Crystal & Space group & Case & Functional & Result \\
\hline
hexagonal ThPtIn & P-62m, No. 189 & - & DFT-PBEsol & incompressibility 129 GPa \\
MnP-type PdSi & Pnma, No. 62 & substitutional In impurity at the Si site, 1 out of 16 & DFT-HSE06 & near-Fermi-level density of states (DOS, window half-width ≈ 0.4 eV) 0.219 states/eV per atom \\